First-principles data

Q: What does PBE give for trigonal HgSe2Te2Zn3 in P3m1 (+3% (0001) biaxial strain)?
A: The energy relative to the unstrained structure is 11.37 meV/atom and the avg. in-plane stress (+ = tension) is 2.283 GPa.

Task: estimate the r2SCAN result for orthorhombic NaCdSb (sodium cadmium antimonide) in Pnma (+1.6% (001) biaxial strain).
Answer: energy relative to the unstrained structure 1.886 meV/atom and avg. in-plane stress (+ = tension) 0.853 GPa

Q: What does r²SCAN+rVV10 give for monoclinic B2NP in Cm (+2.4% [001] uniaxial strain, lateral dimensions fixed)?
A: The energy relative to the unstrained structure is 9.679 meV/atom and the longitudinal stress in uniaxial tension (+) or compression (−) is 13.37 GPa.

Q: What does MACE-MPA-0 (machine-learned potential) give for TaNb3N4 in C2 (+2.25% shear strain between [100] and [001])?
A: The energy relative to the unstrained structure is 3.426 meV/atom and the shear component of the stress tensor is 4.483 GPa.

Q: What does PBEsol give for tetragonal Al5As2P3 in I-4m2 (-2.25% (110) biaxial strain)?
A: The energy relative to the unstrained structure is 8.376 meV/atom and the avg. in-plane stress (+ = tension) is -2.859 GPa.

Task: estimate the PBEsol result for monoclinic ScCu2InO4 (scandium copper indium oxide) in C2/m (+3% (010) biaxial strain).
Answer: energy relative to the unstrained structure 20.53 meV/atom and avg. in-plane stress (+ = tension) 8.297 GPa

Task: estimate the SevenNet-0+D3(BJ) (machine-learned potential) result for tetragonal HfZrO4 (hafnium zirconium oxide) in P-4m2 ((001) in-plane biaxial strain of +2%, no out-of-plane cell relaxation).
Answer: energy relative to the unstrained structure 15.55 meV/atom and avg. in-plane stress (+ = tension) 10.79 GPa

Q: What does PET-OMat-S (machine-learned potential) give for CaCu5-type LaCo5 in P6/mmm (-1.5% uniaxial strain along [1-100])?
A: The energy relative to the unstrained structure is 0.676 meV/atom and the longitudinal stress in uniaxial tension (+) or compression (−) is -1.100 GPa.

Task: estimate the PET-MAD-S 1.6 (machine-learned potential) result for tetragonal FHK2 in P4/mmm (+2% (110) biaxial strain).
Answer: energy relative to the unstrained structure 2.922 meV/atom and avg. in-plane stress (+ = tension) 1.089 GPa

Task: estimate the SevenNet-0 (machine-learned potential) result for monoclinic intermetallic CoPtNi3Al3 in Pm (under +2.25% shear between [001] and [010]).
Answer: energy relative to the unstrained structure 1.399 meV/atom and shear component of the stress tensor 1.630 GPa

Task: estimate the PET-OMAD-S (machine-learned potential) result for trigonal Li2F (lithium fluoride) in P-3m1 (+1.6% [11-20] uniaxial strain, lateral dimensions fixed).
Answer: energy relative to the unstrained structure 0.789 meV/atom and longitudinal stress in uniaxial tension (+) or compression (−) 1.320 GPa

Task: estimate the BLYP result for tetragonal Li2TaNbO6 (lithium tantalum niobium oxide) in I4mm (+1.5% (001) biaxial strain).
Answer: energy relative to the unstrained structure 4.281 meV/atom and avg. in-plane stress (+ = tension) 3.795 GPa

Q: What does PET-OMat-S (machine-learned potential) give for α-N4Si3 ((0001) in-plane biaxial strain of -3%, no out-of-plane cell relaxation)?
A: The energy relative to the unstrained structure is 33.47 meV/atom and the avg. in-plane stress (+ = tension) is -17.62 GPa.

Task: estimate the PBE result for monoclinic Mg3CdZn2O6 (magnesium cadmium zinc oxide) in Cm (+1% (001) biaxial strain).
Answer: energy relative to the unstrained structure 1.098 meV/atom and avg. in-plane stress (+ = tension) 1.476 GPa

Task: estimate the PET-OMat-S (machine-learned potential) result for trigonal WMoN2 (tungsten molybdenum nitride) in P-3m1 (+2% (0001) biaxial strain).
Answer: energy relative to the unstrained structure 15.94 meV/atom and avg. in-plane stress (+ = tension) 12.00 GPa

Task: estimate the EAM (force field) result for Cu in Fm-3m (+2.4% uniaxial strain along [111]).
Answer: energy relative to the unstrained structure 3.981 meV/atom and longitudinal stress in uniaxial tension (+) or compression (−) 4.476 GPa

Task: estimate the MACE-MPA-0 (machine-learned potential) result for trigonal Ge2PbSi in P3m1 ((11-20) in-plane biaxial strain of -3%, no out-of-plane cell relaxation).
Answer: energy relative to the unstrained structure 21.99 meV/atom and avg. in-plane stress (+ = tension) -4.822 GPa

Task: estimate the PET-OMat-S (machine-learned potential) result for C15b Laves phase Cu4MgSn (+2% [110] uniaxial strain, lateral dimensions fixed).
Answer: energy relative to the unstrained structure 3.111 meV/atom and longitudinal stress in uniaxial tension (+) or compression (−) 3.305 GPa

Q: What does Vashishta (force field) give for zincblende InP in F-43m (+2% (001) biaxial strain)?
A: The energy relative to the unstrained structure is 5.756 meV/atom and the avg. in-plane stress (+ = tension) is 1.790 GPa.

Task: estimate the PET-OMAD-S (machine-learned potential) result for CuGaSeTe in Cc (+1% biaxial strain in the (100) plane).
Answer: energy relative to the unstrained structure 1.764 meV/atom and avg. in-plane stress (+ = tension) 1.141 GPa

Q: What does PET-MAD-S 1.6 (machine-learned potential) give for trigonal Ge3Si5 in P3m1 (-0.5% (0001) biaxial strain)?
A: The energy relative to the unstrained structure is 0.676 meV/atom and the avg. in-plane stress (+ = tension) is -1.020 GPa.

Task: estimate the PBEsol result for hexagonal Lu2O3 ((0001) in-plane biaxial strain of +1.5%, no out-of-plane cell relaxation).
Answer: energy relative to the unstrained structure 6.700 meV/atom and avg. in-plane stress (+ = tension) 5.988 GPa

Q: What does MACE-MPA-0 (machine-learned potential) give for hexagonal NaNbSe2 (sodium niobium selenide) in P63/mmc ((0001) in-plane biaxial strain of +2.4%, no out-of-plane cell relaxation)?
A: The energy relative to the unstrained structure is 14.44 meV/atom and the avg. in-plane stress (+ = tension) is 4.379 GPa.

Task: estimate the GFN1-xTB (tight binding) result for a sheet of PbSe (+1% biaxial strain in its plane).
Answer: energy relative to the unstrained structure 2.675 meV/atom and mean in-plane stress (σxx + σyy)/2 (negative in compression) 0.979 N/m